First-principles data

compound & symmetry & functional & result & expt. \\
\hline
Pb2SnO4 & P42/mbc & r2SCAN meta-GGA & theoretical density 8.06 g/cm³; energy relative to competing phases -24 meV atom⁻¹; cohesion energy 4.43 eV atom⁻¹ & - \\
K$_2$ZnTe$_2$ & Ibam, #72 & r2SCAN+rVV10 & theoretical density 3.81 g/cm³; energy relative to competing phases -51 meV atom⁻¹; cohesion energy 2.74 eV atom⁻¹ & - \\
NaY$_{15}$In$_{15}$AsO$_{48}$ & P1 & HSE06 hybrid DFT & theoretical density 6.38 g/cm³; energy relative to competing phases 76 meV atom⁻¹ & - \\
ordered Hf$_{0.75}$Zr$_{0.25}$O$_{2}$ & P1, No. 1 & r2SCAN meta-GGA & theoretical density 9.00 g/cm³; energy relative to competing phases 0 meV atom⁻¹; cohesion energy 7.75 eV atom⁻¹ & - \\
Sn$_{8}$MnBa$_{9}$Ge$_{9}$ & R3m, No. 160 & r2SCAN meta-GGA & theoretical density 5.61 g/cm³; energy relative to competing phases 43 meV atom⁻¹; cohesion energy 3.66 eV atom⁻¹ & - \\
SnGaInZnN$_{4}$ & P$\bar{4}$2$_{1}$m, No. 113 & r2SCAN meta-GGA & theoretical density 6.57 g/cm³; energy relative to competing phases 34 meV atom⁻¹; cohesion energy 3.84 eV atom⁻¹ & - \\
LiCu$_{4}$Mg$_{5}$S$_{5}$O$_{20}$F$_{5}$ & P$\bar{1}$, No. 2 & r2SCAN meta-GGA & theoretical density 3.44 g/cm³; energy relative to competing phases 70 meV atom⁻¹; cohesion energy 4.54 eV atom⁻¹ & - \\
Cu$_{4}$BaNaKO$_{8}$ & Pmmn, No. 59 & r2SCAN+U & theoretical density 4.16 g/cm³; energy relative to competing phases 32 meV atom⁻¹ & - \\
YPS$_{4}$ & I4$_{1}$/acd, No. 142 & r2SCAN+rVV10 & theoretical density 3.05 g/cm³; energy relative to competing phases -101 meV atom⁻¹; cohesion energy 4.60 eV atom⁻¹ & - \\
MgGeP$_{2}$ & Pna2$_{1}$, No. 33 & r2SCAN meta-GGA & theoretical density 2.98 g/cm³; cohesion energy 3.49 eV atom⁻¹ & MgGeP2 (sphalerite, F-43m): density 2.92 g/cm³ (298 K, X-ray) \\
InHg$_{2}$Au$_{2}$Pd$_{11}$Sb$_{2}$ & Cmmm, No. 65 & r2SCAN meta-GGA & theoretical density 12.85 g/cm³; energy relative to competing phases 52 meV atom⁻¹; cohesion energy 3.67 eV atom⁻¹; D(E$_{F}$) 0.27 per eV per atom & - \\
MoVLiO$_{6}$ & P$\bar{1}$, No. 2 & r2SCAN meta-GGA & theoretical density 3.97 g/cm³; energy relative to competing phases -1 meV atom⁻¹; cohesion energy 5.54 eV atom⁻¹ & - \\
NaSiB$_{3}$ & R$\bar{3}$m, No. 166 & r2SCAN+rVV10 & theoretical density 2.37 g/cm³; cohesion energy 5.11 eV atom⁻¹ & - \\
AlFeTh & P$\bar{6}$2m, No. 189 & r2SCAN meta-GGA & theoretical density 8.73 g/cm³; energy relative to competing phases 70 meV atom⁻¹; cohesion energy 4.92 eV atom⁻¹; D(E$_{F}$) 0.59 per eV per atom & - \\
ZnSi2N2 & Cmc21 & r2SCAN meta-GGA & theoretical density 2.98 g/cm³; energy relative to competing phases 346 meV atom⁻¹; cohesion energy 4.63 eV atom⁻¹ & - \\
GaCaLiN$_{2}$ & P2$_{1}$/c, No. 14 & r2SCAN meta-GGA & theoretical density 4.09 g/cm³; cohesion energy 4.07 eV atom⁻¹ & GaCaLiN2 (monoclinic): density 4.042 g/cm³ (173 K, calculated from X-ray cell) \\